Experiment gives CoSe2 (phase not stated) a band gap of 0 eV (a metal, no gap). With r2SCAN+rVV10, we obtain for CoSe2 (R-3m, rhombohedral) a computed band-gap energy of 0.00 eV.